Calculated properties

ScPdIn (space group P-62m) was studied in anisotropic Eliashberg theory in r2SCAN, where its anisotropic Migdal–Eliashberg critical temperature T_c calculated with r²SCAN equals 0.5 K. When AgGaSe2 (I-42d) is measured, the formation enthalpy is -239.4 kJ/mol (298 K, EMF). AgGaSe2 (space group P-4m2) was studied in r2SCAN+rVV10, where its formation energy from the elements equals -0.48 eV/atom.